Within r2SCAN with HSE06 band edges, Al on Ga's site in beta-Ga2O3 (space group C2/m) (on the 4i site with 4 O neighbours at a mean 1.85 Å, with the pure elements as reservoirs) (remark: not checked against measurements) is found to have a defect formation energy E^f for a mid-gap Fermi level of -2.90 eV and a lowest-formation-energy charge state at midgap of 0.00 e.

MoO$_2$I(a) → MoO$_2$(a) + I(a) on the Mo(110) facet was studied in harmonic transition-state theory on r2SCAN+rVV10//rev-vdW-DF2 (remark: the same calculation in rev-vdW-DF2 missed its lab check on barriers), where its lg(k$_{rev}$/s⁻¹) at 300 °C, site-normalised, unit coverages equals 9.5.

Nb(CH$_2$)(CH$_3$)$_2$Cl$_2$(ads) → Nb(CH$_3$)$_2$Cl$_2$(ads) + CH$_2$(ads) on NbSi$_2$(10-12) with Si termination was studied in harmonic transition-state theory on optB88-vdW//rev-vdW-DF2 (remark: the same calculation in rev-vdW-DF2 missed its lab check on barriers; a bond is so stretched that an adsorbate may be little more than its pieces; the barrier may be far too high, as the path may not begin at the reactant's lowest pose), where its log10(k$_f$/s⁻¹) at 200 °C equals 0.4, its log10(k$_f$/s⁻¹) at 300 °C equals 2.6 and its log10(k$_f$/s⁻¹) at 400 °C equals 4.1.

an O vacancy near the interface of SiO2 on Si(111) (2.2 Å into the amorphous SiO2 from interface 2, at a site bonded to 2 Si, Fermi level at the VBM of Si, against O2 molecules) was studied in r²SCAN (remark: one site in one model; probably a metastable form; not checked against measurements), where its ΔH$_f$ (q = +2) equals 6.43 eV and its ΔH$_f$ (q = +1) equals 6.86 eV.